Simulation summary

We ran DD-r2SCANH+SOC on ordered WS1.5Se0.5 (space group #160) (-3.6% biaxial strain parallel to (0001), zero out-of-plane strain) and found that its computed lowest direct bandgap is 2.365 eV.